Relaxed structures from a DFT study of these cases:
- interstitial C in OsSi (Pm-3m)
- off-center C on Si's site in OsSi (Pm-3m)
- interstitial C next to a vacancy of Os in OsSi (Pm-3m)

They can include metastable forms and reference structures, such as a clean host or a free molecule. Learned potentials proposed many of the starting structures, and made any amorphous part.

A periodic cell (COs108Si108), relaxed in r2SCAN:
217
Lattice="8.8081 8.8081 8.8081 -8.8081 8.8081 -8.8081 -8.8081 8.8081 8.8081" pbc="T T T"
C -8.808 8.808 -7.34
Si -5.868 5.868 -5.867
Si -8.808 8.808 -5.527
Os -4.404 4.404 -4.404
Os -7.329 7.329 -4.393
Os -4.405 7.338 -4.4
Os -10.287 10.287 -4.393
Os -7.329 10.287 -4.393
Os -4.405 10.278 -4.4
Os -10.278 13.211 -4.4
Os -7.338 13.211 -4.4
Si -5.857 5.857 -2.915
Si -8.808 8.808 -2.86
Si -5.86 8.808 -2.92
Si -11.76 11.76 -2.915
Si -8.808 11.756 -2.92
Si -5.857 11.76 -2.915
Os -1.479 1.479 -1.479
Os -4.404 4.404 -1.468
Os -7.337 7.337 -1.463
Os -4.401 7.34 -1.464
Os -1.468 7.339 -1.468
Os -10.279 10.279 -1.463
Os -7.337 10.279 -1.463
Os -4.401 10.277 -1.464
Os -1.468 10.277 -1.468
Os -13.213 13.213 -1.468
Os -10.277 13.215 -1.464
Os -7.34 13.215 -1.464
Os -4.404 13.213 -1.468
Si -2.94 2.94 -0.005
Si -5.869 5.869 0.006
Si -2.935 5.875 0
Si 0 5.875 0.002
Si -8.808 8.808 0.013
Si -5.868 8.808 0.005
Si -2.932 8.808 0.002
Si 0 8.808 -0.001
Si -11.747 11.747 0.006
Si -8.808 11.748 0.005
Si -5.869 11.747 0.006
Si -2.935 11.742 0
Si 0 11.741 0.002
Si -14.676 14.676 -0.005
Si -11.742 14.681 0
Si -8.808 14.685 0.002
Si -5.875 14.681 0
Si -2.94 14.676 -0.005
Os -1.512 1.512 1.468
Os -4.405 4.405 1.468
Os -1.47 4.402 1.468
Os 1.47 4.402 1.468
Os -7.339 7.339 1.468
Os -4.403 7.341 1.468
Os -1.466 7.339 1.468
Os 1.466 7.339 1.468
Os -10.277 10.277 1.468
Os -7.339 10.277 1.468
Os -4.403 10.276 1.468
Os -1.466 10.277 1.468
Os 1.466 10.277 1.468
Os -13.212 13.212 1.468
Os -10.276 13.214 1.468
Os -7.341 13.214 1.468
Os -4.405 13.212 1.468
Os -1.47 13.214 1.468
Os 1.47 13.214 1.468
Os -16.104 16.104 1.468
Os -13.214 16.147 1.468
Os -4.402 16.147 1.468
Os -1.512 16.104 1.468
Os -10.277 16.151 1.468
Os -7.339 16.151 1.468
Os -10.277 19.082 1.468
Os -7.339 19.082 1.468
Si -2.94 2.94 2.941
Si 2.94 2.94 2.941
Si -5.869 5.869 2.93
Si -2.935 5.875 2.936
Si 0 5.875 2.934
Si 2.935 5.875 2.936
Si -8.808 8.808 2.923
Si -5.868 8.808 2.931
Si -2.932 8.808 2.934
Si 0 8.808 2.937
Si 2.932 8.808 2.934
Si -11.747 11.747 2.93
Si -8.808 11.748 2.931
Si -5.869 11.747 2.93
Si -2.935 11.742 2.936
Si 0 11.741 2.934
Si 2.935 11.742 2.936
Si -11.742 14.681 2.936
Si -8.808 14.685 2.934
Si -5.875 14.681 2.936
Si -2.94 14.676 2.941
Si -11.741 17.616 2.934
Si -8.808 17.616 2.937
Si -5.875 17.616 2.934
Si -8.808 20.548 2.934
Si 0 2.968 2.966
Si 0 14.648 2.966
Si -14.648 17.616 2.966
Si -2.968 17.616 2.966
Os -4.404 4.404 4.404
Os 4.404 4.404 4.404
Os -7.337 7.337 4.399
Os -4.401 7.34 4.4
Os -1.468 7.339 4.404
Os 1.468 7.339 4.404
Os 4.401 7.34 4.4
Os -10.279 10.279 4.399
Os -7.337 10.279 4.399
Os -4.401 10.277 4.4
Os -1.468 10.277 4.404
Os 1.468 10.277 4.404
Os 4.401 10.277 4.4
Os -10.277 13.215 4.4
Os -7.34 13.215 4.4
Os -4.404 13.213 4.404
Os -1.47 13.214 4.408
Os 1.47 13.214 4.408
Os -10.277 16.149 4.404
Os -7.339 16.149 4.404
Os -4.403 16.146 4.408
Os -1.479 16.137 4.415
Os -10.277 19.084 4.404
Os -7.339 19.084 4.404
Os -4.403 19.086 4.408
Si -8.808 8.808 5.796
Si -5.857 5.857 5.851
Si -2.933 5.875 5.872
Si 0 5.878 5.876
Si 2.933 5.875 5.872
Si -5.86 8.808 5.856
Si -2.931 8.808 5.869
Si 0 8.808 5.872
Si 2.931 8.808 5.869
Si -2.933 11.741 5.872
Si 0 11.739 5.876
Si 2.933 11.741 5.872
Si -11.76 11.76 5.851
Si -8.808 11.756 5.856
Si -5.857 11.76 5.851
Si -11.741 14.683 5.872
Si -8.808 14.686 5.869
Si -5.875 14.683 5.872
Si -2.952 14.665 5.893
Si 0 14.668 5.888
Si -11.739 17.616 5.876
Si -8.808 17.616 5.872
Si -5.878 17.616 5.876
Si -2.948 17.616 5.888
Si -11.741 20.549 5.872
Si -8.808 20.547 5.869
Si -5.875 20.549 5.872
Os -7.329 7.329 7.329
Os -4.405 7.338 7.336
Os -1.469 7.341 7.34
Os 1.469 7.341 7.34
Os 4.405 7.338 7.336
Os 7.329 7.329 7.329
Os -7.329 10.287 7.329
Os -4.405 10.278 7.336
Os -1.469 10.276 7.34
Os 1.469 10.276 7.34
Os 4.405 10.278 7.336
Os -10.278 13.211 7.336
Os -7.338 13.211 7.336
Os -4.404 13.212 7.34
Os -1.468 13.209 7.344
Os 1.468 13.209 7.344
Os -7.341 16.148 7.34
Os -4.407 16.148 7.344
Os -1.471 16.145 7.345
Os -7.341 19.085 7.34
Os -4.407 19.085 7.344
Os -10.278 22.022 7.336
Os -7.338 22.022 7.336
Si -8.808 8.808 8.463
Si -5.84 8.808 8.778
Si -2.933 8.808 8.81
Si 0 8.808 8.807
Si 2.933 8.808 8.81
Si 5.84 8.808 8.778
Si -5.868 11.748 8.803
Si -2.934 11.743 8.808
Si 0 11.74 8.81
Si 2.934 11.743 8.808
Si -8.808 11.776 8.778
Si -5.873 14.683 8.808
Si -2.939 14.678 8.814
Si 0 14.676 8.813
Si -5.877 17.616 8.81
Si -2.94 17.616 8.813
Si -5.873 20.55 8.808
Si -8.808 23.457 8.778
Os -7.296 10.32 10.276
Os -4.406 10.278 10.276
Os 4.406 10.278 10.276
Os -4.403 13.213 10.276
Os -1.468 13.211 10.276
Os 1.467 13.211 10.276
Os -4.406 16.149 10.276
Os -1.469 16.147 10.276
Os -4.406 19.084 10.276
Si -2.934 11.743 11.744
Si 2.934 11.743 11.744
Si -2.939 14.678 11.739
Si 0 14.676 11.739
Si -2.94 17.616 11.739
Os -1.468 13.209 13.208
Os 1.468 13.209 13.208
Os -1.471 16.145 13.207
Si -2.952 14.665 14.659
Si 0 14.668 14.664
Si -2.948 17.616 14.664

A periodic cell (COs108Si107), relaxed in r2SCAN:
216
Lattice="8.8081 8.8081 8.8081 -8.8081 8.8081 -8.8081 -8.8081 8.8081 8.8081" pbc="T T T"
Os -7.322 10.242 -7.322
Si -5.885 8.796 -5.885
Si -8.808 11.748 -5.859
Si -5.88 11.734 -5.88
Os -7.344 7.343 -4.391
Os -4.408 7.338 -4.408
Os -10.273 10.275 -4.413
Os -7.343 10.275 -4.413
Os -4.405 10.271 -4.405
Os -4.403 13.207 -4.403
Si -2.956 5.889 -2.956
Si -8.808 8.808 -2.945
Si -5.877 8.807 -2.94
Si -2.941 8.814 -2.941
Si -11.741 11.74 -2.942
Si -8.808 11.74 -2.94
Si -5.876 11.74 -2.942
Si -2.934 11.746 -2.934
Si -11.748 14.679 -2.932
Si -8.808 14.681 -2.932
Si -5.868 14.679 -2.932
Si -2.916 14.69 -2.916
Os -4.399 4.407 -1.469
Os -1.481 4.422 -1.481
Os -4.407 7.344 -1.468
Os -1.472 7.339 -1.472
Os -10.275 10.276 -1.47
Os -7.342 10.276 -1.47
Os -4.407 10.277 -1.468
Os -1.47 10.262 -1.47
Os -13.211 13.212 -1.468
Os -10.275 13.21 -1.47
Os -7.341 13.21 -1.47
Os -4.405 13.212 -1.468
Os -1.464 13.185 -1.464
Os -10.272 16.147 -1.467
Os -7.344 16.147 -1.467
Os -1.495 16.096 -1.495
C 0 1.491 0
Si 0 3.305 0
Si -2.949 5.883 0
Si 0 5.947 0
Si -5.877 8.81 0
Si -2.94 8.811 0
Si 0 8.818 0
Si -11.743 11.744 0
Si -8.808 11.744 0
Si -5.873 11.744 0
Si -2.935 11.74 0
Si 0 11.746 0
Si -11.743 14.678 0
Si -8.808 14.68 0
Si -5.873 14.678 0
Si -2.929 14.669 0
Si 0 14.765 0
Si -14.738 17.549 0
Si -2.878 17.549 0
Si -8.808 17.614 0
Os -4.399 4.407 1.469
Os -1.481 4.422 1.481
Os 1.481 4.422 1.481
Os -4.407 7.344 1.468
Os -1.472 7.339 1.472
Os 1.472 7.339 1.472
Os -10.275 10.276 1.47
Os -7.342 10.276 1.47
Os -4.407 10.277 1.468
Os -1.47 10.262 1.47
Os 1.47 10.262 1.47
Os -13.211 13.212 1.468
Os -10.275 13.21 1.47
Os -7.341 13.21 1.47
Os -4.405 13.212 1.468
Os -1.464 13.185 1.464
Os 1.464 13.185 1.464
Os -10.272 16.147 1.467
Os -7.344 16.147 1.467
Os -1.495 16.096 1.495
Os 1.495 16.096 1.495
Os -13.2 16.151 1.464
Os -4.417 16.151 1.464
Os -1.486 19.05 1.486
Si 0 5.883 2.949
Si -8.808 8.808 2.945
Si -5.877 8.807 2.94
Si -2.941 8.814 2.941
Si 0 8.811 2.94
Si 2.941 8.814 2.941
Si -11.741 11.74 2.942
Si -8.808 11.74 2.94
Si -5.876 11.74 2.942
Si -2.934 11.746 2.934
Si 0 11.74 2.935
Si 2.934 11.746 2.934
Si -11.748 14.679 2.932
Si -8.808 14.681 2.932
Si -5.868 14.679 2.932
Si -2.916 14.69 2.916
Si 0 14.669 2.929
Si 2.916 14.69 2.916
Si 0 17.549 2.878
Si -11.748 17.615 2.931
Si -8.808 17.618 2.931
Si -5.868 17.615 2.931
Si -2.923 17.604 2.923
Si -2.928 20.542 2.928
Si -2.956 5.889 2.956
Si 2.956 5.889 2.956
Os -1.469 4.407 4.399
Os 1.469 4.407 4.399
Os -7.344 7.343 4.391
Os -4.408 7.338 4.408
Os -1.468 7.344 4.407
Os 1.468 7.344 4.407
Os 4.408 7.338 4.408
Os -10.273 10.275 4.413
Os -7.343 10.275 4.413
Os -4.405 10.271 4.405
Os -1.468 10.277 4.407
Os 1.468 10.277 4.407
Os 4.405 10.271 4.405
Os -10.277 13.215 4.409
Os -7.339 13.215 4.409
Os -4.403 13.207 4.403
Os -1.468 13.212 4.405
Os 1.468 13.212 4.405
Os 4.403 13.207 4.403
Os -4.4 16.146 4.4
Os -10.277 16.152 4.401
Os -7.34 16.152 4.401
Os -1.464 16.151 4.417
Os -10.276 19.085 4.401
Os -7.34 19.085 4.401
Os -4.403 19.079 4.403
Os -4.405 22.015 4.405
Si -5.885 8.796 5.885
Si -2.94 8.807 5.877
Si 0 8.81 5.877
Si 2.94 8.807 5.877
Si 5.885 8.796 5.885
Si -8.808 11.748 5.859
Si -5.88 11.734 5.88
Si -2.942 11.74 5.876
Si 0 11.744 5.873
Si 2.942 11.74 5.876
Si 5.88 11.734 5.88
Si -8.808 14.691 5.859
Si -5.852 14.698 5.852
Si -2.932 14.679 5.868
Si 0 14.678 5.873
Si 2.932 14.679 5.868
Si -8.808 17.619 5.868
Si -5.867 17.622 5.867
Si -2.931 17.615 5.868
Si -8.808 20.548 5.873
Si -5.874 20.554 5.874
Si -8.808 23.477 5.879
Si -5.892 23.498 5.892
Os -4.391 7.343 7.344
Os 4.391 7.343 7.344
Os -7.322 10.242 7.322
Os 7.322 10.242 7.322
Os -4.413 10.275 7.343
Os -1.47 10.276 7.342
Os 1.47 10.276 7.342
Os 4.413 10.275 7.343
Os -7.327 13.23 7.327
Os -4.409 13.215 7.339
Os -1.47 13.21 7.341
Os 1.47 13.21 7.341
Os -7.336 16.148 7.336
Os -1.467 16.147 7.344
Os 1.467 16.147 7.344
Os -4.401 16.152 7.34
Os -7.338 19.07 7.338
Os -4.401 19.085 7.34
Os -7.344 21.993 7.344
Os -7.313 24.904 7.313
Si -2.945 8.808 8.808
Si 2.945 8.808 8.808
Si -5.859 11.748 8.808
Si -2.94 11.74 8.808
Si 0 11.744 8.808
Si 2.94 11.74 8.808
Si 5.859 11.748 8.808
Si -5.859 14.691 8.808
Si -2.932 14.681 8.808
Si 0 14.68 8.808
Si 2.932 14.681 8.808
Si -5.868 17.619 8.808
Si -2.931 17.618 8.808
Si 0 17.614 8.808
Si -5.873 20.548 8.808
Si -5.879 23.477 8.808
Os -4.413 10.275 10.273
Os -1.47 10.276 10.275
Os 1.47 10.276 10.275
Os 4.413 10.275 10.273
Os -4.409 13.215 10.277
Os -1.47 13.21 10.275
Os 1.47 13.21 10.275
Os -1.467 16.147 10.272
Os 1.467 16.147 10.272
Os -4.401 16.152 10.277
Os -4.401 19.085 10.276
Si -2.942 11.74 11.741
Si 0 11.744 11.743
Si 2.942 11.74 11.741
Si -2.932 14.679 11.748
Si 0 14.678 11.743
Si 2.932 14.679 11.748
Si -2.931 17.615 11.748
Os -1.468 13.212 13.211
Os 1.468 13.212 13.211
Os -1.464 16.151 13.2
Si 0 17.549 14.738

A periodic cell (COs107Si108), relaxed in r2SCAN:
216
Lattice="8.8081 8.8081 8.8081 -8.8081 8.8081 -8.8081 -8.8081 8.8081 8.8081" pbc="T T T"
Si -8.707 8.91 -5.966
Si -5.864 5.877 -5.865
Si -5.927 8.842 -5.907
Si -8.774 11.689 -5.907
Si -5.944 11.672 -5.564
Os -4.404 4.406 -4.403
Os -4.407 7.353 -4.407
Os -7.373 10.243 -4.378
Os -4.395 10.271 -4.385
Os -7.345 13.221 -4.385
Os -4.41 13.206 -4.404
Si -2.939 5.869 -2.936
Si -5.87 8.789 -2.924
Si -2.924 8.793 -2.919
Si -8.827 11.747 -2.924
Si -5.87 11.747 -2.869
Si -2.933 11.741 -2.926
Si -11.747 14.677 -2.936
Si -8.823 14.692 -2.919
Si -5.876 14.683 -2.926
Si -2.92 14.696 -2.912
Os -4.402 4.405 -1.469
Os -4.403 7.336 -1.464
Os -1.467 7.339 -1.467
Os -7.347 10.269 -1.46
Os -4.403 10.272 -1.459
Os -1.468 10.276 -1.465
Os -13.212 13.214 -1.469
Os -10.28 13.213 -1.464
Os -7.344 13.213 -1.459
Os -4.4 13.216 -1.464
Os -1.465 13.211 -1.464
Os -7.34 16.149 -1.465
Si -2.931 2.944 -0.008
Si 0.034 2.881 0.035
Si -2.931 5.866 0.005
Si -0.002 5.863 0
Si -5.873 8.803 0.004
Si -2.934 8.806 0.005
Si -8.813 11.744 0.004
Si -5.873 11.743 0.01
Si -2.932 11.746 0.005
Si 0.003 11.749 0.002
Si -14.672 14.685 -0.008
Si -11.75 14.685 0.005
Si -8.811 14.682 0.005
Si -5.87 14.684 0.005
Si -2.923 14.693 0.011
Os -1.431 1.482 1.468
Os -1.479 4.417 1.468
Os 1.439 4.459 1.468
Os -7.339 7.338 1.468
Os -4.403 7.336 1.468
Os -1.466 7.349 1.468
Os 1.465 7.342 1.468
Os -10.278 10.278 1.468
Os -7.34 10.276 1.468
Os -4.404 10.274 1.468
Os -1.465 10.281 1.468
Os -10.28 13.213 1.468
Os -7.342 13.212 1.468
Os -4.403 13.214 1.468
Os -1.466 13.215 1.468
Os 1.466 13.231 1.468
Os -13.199 16.137 1.468
Os -4.401 16.15 1.468
Os -16.134 16.185 1.468
Os -10.268 16.15 1.468
Os -7.335 16.151 1.468
Os -1.462 16.154 1.468
Os -13.157 19.055 1.468
Os -10.274 19.081 1.468
Os -4.385 19.082 1.468
Si -2.931 2.944 2.944
Si -2.931 5.866 2.931
Si -0.002 5.863 2.937
Si -5.873 8.803 2.932
Si -2.934 8.806 2.931
Si 0 8.809 2.938
Si 2.936 8.809 2.934
Si -8.813 11.744 2.932
Si -5.873 11.743 2.926
Si -2.932 11.746 2.931
Si 0.003 11.749 2.934
Si 2.935 11.747 2.936
Si -11.75 14.685 2.931
Si -8.811 14.682 2.931
Si -5.87 14.684 2.931
Si -2.923 14.693 2.926
Si -0.002 14.694 2.941
Si -11.753 17.615 2.937
Si -8.807 17.616 2.938
Si -5.867 17.619 2.934
Si -2.922 17.614 2.941
Si 2.943 5.893 2.971
Si -11.723 20.559 2.971
Os -4.402 4.405 4.405
Os -1.456 4.401 4.401
Os -4.403 7.336 4.4
Os -1.467 7.339 4.403
Os 1.467 7.338 4.407
Os 4.406 7.335 4.41
Os -7.347 10.269 4.396
Os -4.403 10.272 4.395
Os -1.468 10.276 4.401
Os 1.466 10.272 4.403
Os 4.402 10.275 4.406
Os -10.28 13.213 4.4
Os -7.344 13.213 4.395
Os -4.4 13.216 4.4
Os -1.465 13.211 4.4
Os 1.47 13.205 4.403
Os -10.277 16.15 4.403
Os -7.34 16.149 4.401
Os 1.469 16.137 4.413
Os -4.405 16.151 4.4
Os -1.461 16.155 4.399
Os -10.278 19.084 4.407
Os -7.344 19.083 4.403
Os -4.411 19.086 4.403
Os -1.479 19.085 4.413
Os -10.281 22.023 4.41
Os -7.342 22.019 4.406
Si -5.87 11.747 5.805
Si -2.92 14.696 5.848
Si -5.87 8.789 5.86
Si -2.924 8.793 5.855
Si 0.002 8.81 5.872
Si 2.935 8.812 5.876
Si 5.874 8.814 5.88
Si -8.827 11.747 5.86
Si -2.933 11.741 5.862
Si 0.004 11.743 5.868
Si 2.936 11.744 5.872
Si 5.874 11.738 5.877
Si -8.823 14.692 5.855
Si -5.876 14.683 5.862
Si 0.006 14.683 5.864
Si 2.93 14.682 5.867
Si -8.807 17.618 5.872
Si -5.873 17.62 5.868
Si -2.934 17.622 5.864
Si -0.025 17.591 5.886
Si -2.934 20.547 5.867
Si -8.804 20.551 5.876
Si -5.872 20.552 5.872
Si -8.802 23.491 5.88
Si -5.878 23.491 5.877
Os -1.469 7.341 7.341
Os 4.403 7.343 7.344
Os 7.347 7.347 7.346
Os -4.407 7.353 7.343
Os -7.373 10.243 7.314
Os -4.395 10.271 7.321
Os -1.47 10.275 7.337
Os 1.464 10.275 7.341
Os 4.397 10.278 7.341
Os 7.329 10.277 7.331
Os -10.264 13.209 7.343
Os -7.345 13.221 7.321
Os -4.41 13.206 7.34
Os -1.473 13.214 7.334
Os 1.466 13.21 7.338
Os -7.341 16.146 7.337
Os -4.402 16.144 7.334
Os -1.469 16.147 7.342
Os 1.467 16.142 7.348
Os -7.342 19.081 7.341
Os -4.406 19.083 7.338
Os -1.474 19.083 7.348
Os -7.338 22.013 7.341
Si -5.944 11.672 8.5
Si -5.927 8.842 8.843
Si -2.945 8.806 8.808
Si 0.001 8.808 8.806
Si 2.941 8.811 8.81
Si 5.886 8.806 8.803
Si 0.001 11.744 8.81
Si 2.939 11.743 8.808
Si -2.915 11.751 8.774
Si -5.865 14.701 8.774
Si -2.933 14.683 8.795
Si 0.001 14.677 8.809
Si 2.937 14.675 8.81
Si -8.808 17.617 8.806
Si -5.872 17.617 8.81
Si -2.939 17.618 8.809
Si -0.003 17.613 8.813
Si -5.873 20.555 8.808
Si -2.942 20.553 8.81
Si -8.81 23.502 8.803
Si -8.707 8.91 8.902
Os 1.474 10.279 10.276
C -5.844 11.772 10.276
Os -1.468 13.217 10.276
Os 1.465 13.208 10.276
Os 4.397 13.208 10.276
Os -4.352 13.264 10.276
Os -4.4 16.149 10.276
Os -1.466 16.15 10.276
Os -7.337 19.09 10.276
Os -4.408 19.081 10.276
Os -4.408 22.013 10.276
Si 0.001 11.744 11.743
Si 2.939 11.743 11.744
Si 0.001 14.677 11.743
Si 2.937 14.675 11.743
Si -2.939 17.618 11.743
Si -0.003 17.613 11.739
Si -2.942 20.553 11.743
Si -2.933 14.683 11.758
Os -1.469 16.147 13.21
Os 1.467 16.142 13.204
Os -1.474 19.083 13.204
Si -0.025 17.591 14.666
Os 1.469 16.137 16.139
